At the PET-OMat-S (machine-learned potential) level, MgPtPd$_2$ [P4/mmm, no. 123] shows a modulus of rigidity (Hill average) of 42.24 GPa, an isotropic Young's modulus in the Voigt–Reuss–Hill (VRH) scheme of 115.3 GPa, an elastic stiffness constant C$_{11}$ of 166.4 GPa, an elastic stiffness constant C$_{12}$ of 123.3 GPa, an elastic stiffness constant C$_{13}$ of 133.4 GPa and an elastic stiffness constant C$_{33}$ of 174.8 GPa.
At the SevenNet-l3i5 (machine-learned potential) level, EuAuAg [C2/m] shows a modulus of rigidity (Hill average) of 14.35 GPa, an isotropic Young's modulus in the Voigt–Reuss–Hill (VRH) scheme of 39.62 GPa, a VRH Poisson's ratio of 0.381, a v$_L$ (polycrystal) of 2.694 km s⁻¹, a polycrystalline shear wave velocity of 1.182 km s⁻¹ and a Debye temperature from elastic constants of 136.6 K.
According to MACE-MPA-0 (machine-learned potential), Zr$_2$Ta$_5$ [I4/mmm, no. 139] has a modulus of rigidity (Hill average) of 31.75 GPa, an isotropic Young's modulus in the Voigt–Reuss–Hill (VRH) scheme of 88.41 GPa, an elastic stiffness constant C$_{11}$ of 157.8 GPa, an elastic stiffness constant C$_{12}$ of 117.8 GPa, an elastic stiffness constant C$_{13}$ of 123.3 GPa and an elastic stiffness constant C$_{33}$ of 194.8 GPa.
At the PET-OMat-S (machine-learned potential) level, Sc2Y2GaN5 [R-3m] shows a modulus of rigidity (Hill average) of 75.92 GPa, an isotropic Young's modulus in the Voigt–Reuss–Hill (VRH) scheme of 198.6 GPa, an elastic stiffness constant C$_{11}$ of 313.1 GPa, an elastic stiffness constant C$_{12}$ of 126.9 GPa, an elastic stiffness constant C$_{13}$ of 81.11 GPa and an elastic stiffness constant C$_{33}$ of 347.6 GPa.
At the MACE-MPA-0 (machine-learned potential) level, CaTl2Bi2 [P63/mmc] shows a modulus of rigidity (Hill average) of 6.11 GPa, an isotropic Young's modulus in the Voigt–Reuss–Hill (VRH) scheme of 16.67 GPa, an elastic stiffness constant C$_{11}$ of 29.67 GPa, an elastic stiffness constant C$_{12}$ of 13.13 GPa, an elastic stiffness constant C$_{13}$ of 16.58 GPa and an elastic stiffness constant C$_{33}$ of 32.26 GPa.
At the PET-MAD-S 1.6+D3(BJ) (machine-learned potential) level, Rb$_3$KCu$_2$P$_2$ [Pm, no. 6] shows a modulus of rigidity (Hill average) of 12.09 GPa, an isotropic Young's modulus in the Voigt–Reuss–Hill (VRH) scheme of 31.35 GPa, a VRH Poisson's ratio of 0.297, a v$_L$ (polycrystal) of 3.384 km s⁻¹, a polycrystalline shear wave velocity of 1.820 km s⁻¹ and a Debye temperature from elastic constants of 200.3 K.
At the SevenNet-0 (machine-learned potential) level, Fe$_6$CoPt$_2$Mn [P4mm, no. 99] shows a modulus of rigidity (Hill average) of 63.99 GPa, an isotropic Young's modulus in the Voigt–Reuss–Hill (VRH) scheme of 167.9 GPa, an elastic stiffness constant C$_{11}$ of 188.9 GPa, an elastic stiffness constant C$_{12}$ of 116.4 GPa, an elastic stiffness constant C$_{13}$ of 132.3 GPa and an elastic stiffness constant C$_{33}$ of 207.9 GPa.
According to r2SCAN, RbCuF6 [R-3] has a modulus of rigidity (Hill average) of 7.15 GPa, an isotropic Young's modulus in the Voigt–Reuss–Hill (VRH) scheme of 19.11 GPa, an elastic stiffness constant C$_{11}$ of 34.94 GPa, an elastic stiffness constant C$_{12}$ of 13.53 GPa, an elastic stiffness constant C$_{13}$ of 8.03 GPa and an elastic stiffness constant C$_{33}$ of 46.43 GPa.
At the MACE-MPA-0 (machine-learned potential) level, CuAl$_3$P$_2$Se$_2$ [P$\bar{4}$m2, no. 115] shows a modulus of rigidity (Hill average) of 32.37 GPa, an isotropic Young's modulus in the Voigt–Reuss–Hill (VRH) scheme of 84.94 GPa, an elastic stiffness constant C$_{11}$ of 131.2 GPa, an elastic stiffness constant C$_{12}$ of 32.67 GPa, an elastic stiffness constant C$_{13}$ of 61.15 GPa and an elastic stiffness constant C$_{33}$ of 105.2 GPa.
According to PBEsol, CuReO$_4$ [I4$_1$cd, no. 110] has a modulus of rigidity (Hill average) of 11.71 GPa, an isotropic Young's modulus in the Voigt–Reuss–Hill (VRH) scheme of 32.29 GPa, an elastic stiffness constant C$_{11}$ of 57.90 GPa, an elastic stiffness constant C$_{12}$ of 28.60 GPa and an elastic stiffness constant C$_{13}$ of 42.49 GPa.
According to PET-OMAD-S (machine-learned potential), Zr3Pd5 [P4/mmm] has a modulus of rigidity (Hill average) of 40.31 GPa, an isotropic Young's modulus in the Voigt–Reuss–Hill (VRH) scheme of 110.9 GPa, an elastic stiffness constant C$_{11}$ of 173.8 GPa, an elastic stiffness constant C$_{12}$ of 154.2 GPa, an elastic stiffness constant C$_{13}$ of 110.1 GPa and an elastic stiffness constant C$_{33}$ of 245.0 GPa.
According to MACE-MPA-0 (machine-learned potential), Ti2Ta5 [R-3m] has a modulus of rigidity (Hill average) of 25.48 GPa, an isotropic Young's modulus in the Voigt–Reuss–Hill (VRH) scheme of 72.48 GPa, an elastic stiffness constant C$_{11}$ of 195.8 GPa, an elastic stiffness constant C$_{12}$ of 137.9 GPa, an elastic stiffness constant C$_{13}$ of 129.5 GPa and an elastic stiffness constant C$_{33}$ of 212.9 GPa.
According to r2SCAN, Fr$_2$HfH$_6$ [P$\bar{3}$m1, no. 164] has a modulus of rigidity (Hill average) of 8.60 GPa, an isotropic Young's modulus in the Voigt–Reuss–Hill (VRH) scheme of 21.26 GPa, an elastic stiffness constant C$_{11}$ of 29.96 GPa, an elastic stiffness constant C$_{12}$ of 10.23 GPa and an elastic stiffness constant C$_{13}$ of 7.34 GPa.
At the MACE-MPA-0+D3(BJ) (machine-learned potential) level, SrAg$_2$SiS$_3$Se [P1, no. 1] shows a modulus of rigidity (Hill average) of 19.69 GPa, an isotropic Young's modulus in the Voigt–Reuss–Hill (VRH) scheme of 52.45 GPa, a VRH Poisson's ratio of 0.332, a v$_L$ (polycrystal) of 4.006 km s⁻¹, a polycrystalline shear wave velocity of 2.010 km s⁻¹ and a Debye temperature from elastic constants of 241.1 K.
According to PET-OMat-S (machine-learned potential), Pt7Co [Fm-3m] has a modulus of rigidity (Hill average) of 62.97 GPa, an isotropic Young's modulus in the Voigt–Reuss–Hill (VRH) scheme of 172.6 GPa, an elastic stiffness constant C$_{11}$ of 277.1 GPa, an elastic stiffness constant C$_{12}$ of 194.5 GPa, an elastic stiffness constant C$_{44}$ of 83.55 GPa and a VRH Poisson's ratio of 0.370.
According to PET-OMat-S (machine-learned potential), Sc$_4$ZrAu [P4/mmm, no. 123] has a modulus of rigidity (Hill average) of 26.73 GPa, an isotropic Young's modulus in the Voigt–Reuss–Hill (VRH) scheme of 70.75 GPa, an elastic stiffness constant C$_{11}$ of 103.5 GPa, an elastic stiffness constant C$_{12}$ of 42.06 GPa, an elastic stiffness constant C$_{13}$ of 57.85 GPa and an elastic stiffness constant C$_{33}$ of 80.37 GPa.
At the PET-MAD-S 1.6+D3(BJ) (machine-learned potential) level, Bi$_6$Se$_4$S$_2$Te$_3$ [P$\bar{1}$, no. 2] shows a modulus of rigidity (Hill average) of 17.92 GPa, an isotropic Young's modulus in the Voigt–Reuss–Hill (VRH) scheme of 45.71 GPa, an E − E(Cm ordering) of 0.347 meV atom⁻¹ and a VRH Poisson's ratio of 0.275.
According to r2SCAN+D3(BJ), C$_6$N$_4$ [P2$_1$/c, no. 14] has a modulus of rigidity (Hill average) of 5.14 GPa, an isotropic Young's modulus in the Voigt–Reuss–Hill (VRH) scheme of 13.05 GPa and a VRH Poisson's ratio of 0.270.
According to rev-vdW-DF2, HfZr2S6 [P-31m] has a modulus of rigidity (Hill average) of 26.47 GPa, an isotropic Young's modulus in the Voigt–Reuss–Hill (VRH) scheme of 64.35 GPa, an elastic stiffness constant C$_{11}$ of 137.6 GPa, an elastic stiffness constant C$_{12}$ of 26.66 GPa and an elastic stiffness constant C$_{13}$ of 8.49 GPa.
At the HSE03 level, Ti2Sn [P63/mmc] shows a modulus of rigidity (Hill average) of 70.72 GPa, an isotropic Young's modulus in the Voigt–Reuss–Hill (VRH) scheme of 178.9 GPa, an elastic stiffness constant C$_{11}$ of 234.8 GPa, an elastic stiffness constant C$_{12}$ of 106.0 GPa, an elastic stiffness constant C$_{13}$ of 47.10 GPa and an elastic stiffness constant C$_{33}$ of 274.1 GPa.
At the MACE-MPA-0 (machine-learned potential) level, Gd$_6$CoTe$_2$ [P$\bar{6}$2m, no. 189] shows a modulus of rigidity (Hill average) of 28.25 GPa, an isotropic Young's modulus in the Voigt–Reuss–Hill (VRH) scheme of 73.12 GPa, an elastic stiffness constant C$_{11}$ of 88.35 GPa, an elastic stiffness constant C$_{12}$ of 39.47 GPa, an elastic stiffness constant C$_{13}$ of 44.37 GPa and an elastic stiffness constant C$_{33}$ of 102.3 GPa.
At the MACE-MPA-0 (machine-learned potential) level, Ti$_4$RuAu [P4/mmm, no. 123] shows a modulus of rigidity (Hill average) of 65.04 GPa, an isotropic Young's modulus in the Voigt–Reuss–Hill (VRH) scheme of 171.3 GPa, an elastic stiffness constant C$_{11}$ of 267.2 GPa, an elastic stiffness constant C$_{12}$ of 94.08 GPa, an elastic stiffness constant C$_{13}$ of 124.3 GPa and an elastic stiffness constant C$_{33}$ of 192.6 GPa.
At the PBEsol+D3(BJ) level, InOBr [Pmmn] (on the lattice of TlOBr) shows a modulus of rigidity (Hill average) of 20.42 GPa, an isotropic Young's modulus in the Voigt–Reuss–Hill (VRH) scheme of 49.40 GPa and a VRH Poisson's ratio of 0.209.
According to MACE-MPA-0 (machine-learned potential), CeRuAsO [P4/nmm, no. 129] has a modulus of rigidity (Hill average) of 69.29 GPa, an isotropic Young's modulus in the Voigt–Reuss–Hill (VRH) scheme of 176.9 GPa, an elastic stiffness constant C$_{11}$ of 238.8 GPa, an elastic stiffness constant C$_{12}$ of 103.5 GPa, an elastic stiffness constant C$_{13}$ of 88.27 GPa and an elastic stiffness constant C$_{33}$ of 171.3 GPa.